| Formula | System | Theory | Remark | Result |
|---|---|---|---|---|
| a free-standing (010) film of 4 cation layers cut from polar orthorhombic (Pca21) HfO2 | polar axis c, with 2 H2O taken up on each face per 26 Å² cell | r2SCAN+rVV10 | not checked against measurements; sensitive to the arrangement of H | magnitude of the difference between its faces' vacuum levels 0.00 eV; change in ionisation energy from the bare film (from the bulk band edge, mean of both faces) -0.59 eV |
| a free-standing (110) film of 8 cation layers cut from monoclinic (P21/c) ZrO2 | with 1 NH3 taken up on each face per 39 Å² cell | LDA on r2SCAN+rVV10 geometries | not checked against measurements; sensitive to the arrangement of H | magnitude of the difference between its faces' vacuum levels 0.00 eV |
| a free-standing (-101) film of 8 cation layers cut from monoclinic (P21/c) Hf0.5Zr0.5O2 | Hf and Zr in alternate planes, with 3 HF taken up on each face per 35 Å² cell | r2SCAN+rVV10 | not checked against measurements; sensitive to the arrangement of H | magnitude of the difference between its faces' vacuum levels 0.00 eV; change in ionisation energy from the bare film (from the bulk band edge, mean of both faces) 1.36 eV |
| freestanding (10-10)-oriented α-Al2O3 (corundum structure, R-3c) film 12 cation layers thick | hkl in the 4.8 × 4.8 × 13.0 Å cell setting, 2 H2O/62 Å² adsorbed on each face | r2SCAN on r2SCAN+rVV10 geometries | not checked against measurements; sensitive to the arrangement of H | magnitude of the difference between its faces' vacuum levels 0.00 eV |
| isolated slab of 10 cation layers cut parallel to the (010) plane of β-Ga2O3 (space group C2/m) | hkl in the 12.2 × 3.0 × 5.8 Å cell setting, 7 H2O/69 Å² adsorbed on each face | LDA on r2SCAN+rVV10 geometries | not checked against measurements; some molecules are loosely bound and turn easily; sensitive to the arrangement of H | magnitude of the difference between its faces' vacuum levels 0.00 eV |